Q: What does DFT (r2SCAN) give for the La_{Hf}–Ta_{Hf} pair in HfZrO4 (HZO) (Pc, No. 7) (chemically ordered alloy, most stable configuration at every charge state) (remark: not checked against measurements)?
A: The transition level above valence band (0/-1) is 4.10 eV, the pressure coefficient of the transition level's height above the valence band (0/-1) is 15 meV/GPa and the pressure coefficient of the transition level's depth below the conduction band (0/-1) is -2 meV/GPa.